Calculated properties

Br<sub>3</sub>Cl<sub>3</sub>CrTi, 2D form
functional: DFT-PBEsol
remark: doubtful: the cell and its end members may not have kept one structure
energy of mixing from TiCrCl6 and TiCrBr6 as such sheets: 1.086 meV/atom

Br<sub>2</sub>Cl<sub>4</sub>CrTi, 2D form
functional: DFT-PBEsol
remark: doubtful: the cell and its end members may not have kept one structure
energy of mixing from TiCrCl6 and TiCrBr6 as such sheets: 1.793 meV/atom